compound  theory  remark  log10(J_tunnel) at VBR [A/cm²]
20 µm of 3C-SiC, doped to 7e15 cm⁻³  VASP (mBJ)  an upper limit  -20